According to GGA-PBEsol, Sr2MgB2S6 (C2/m) has a volume of 20 Å³ per atom.